First-principles data

Q: What does HSE06 give for a stack of SiO2 on the polar faces of GaN (interface 2, the N face, (000-1), of GaN against SiO2) (remark: one small model of the interface; this method missed its lab check)?
A: The valence band offset (VBM of GaN less that of amorphous SiO2) is 1.05 eV and the conduction band offset (CBM of amorphous SiO2 less that of GaN) is 3.21 eV.